DFT results

We ran PBE on the lanthanum copper indium oxide LaCu2InO4 in No. 12 and found that its electron effective mass is 0.52 m0.

When the (110) face of titanium niobium carbide TiNbC2 in No. 123 (11.0 Å thick layer) is calculated with r2SCAN, the surface energy γ is 1.60 J/m2.

We ran revTPSS on a nanosheet of 2H-WSSe (number of layers: 1) (remark: doubtful) and found that its IP is 5.12 eV.

We ran PBE on silicon replacing aluminum (Si_{Al}) in hafnium aluminum nitride Hf4AlN3 in No. 194 (doped with 25% silicon) and found that its length of lattice vector a is 3.207 Å, its c-axis lattice parameter is 24.60 Å, its mean dopant-site bond length (CN = 12) is 2.989 Å and its change in average atomic volume is -0.784 %.